Computed values

Task: estimate the DFT (r2SCAN) result for an O atom (bonded to 2 In and 1 Ga at 1.88 to 2.20 Å) in low-density amorphous structure of InGaZnO4 at 4.75 grams per cubic centimetre (undefected host, quenched structure no. 2) (remark: such values missed their lab check; a learned potential made the glass).
Answer: quadrupole coupling C_Q of ¹⁷O 5.11 MHz and field-gradient asymmetry η 0.48

Task: estimate the HSE06-D3//r2SCAN+rVV10 result for acetone adsorbed on amorphous SiO2 with 2.1 OSiMe3 and 2.1 OH per nm² (coverage 0.69 per nm², reacted: C4H9O (with CH3 from the surface, on Si)) (remark: not checked against measurements; one small patch, and a learned potential made the glass; the surface is metastable, as it has a lower form; other products may be lower).
Answer: reactive adsorption energy from the gas (negative if exothermic) -1.64 eV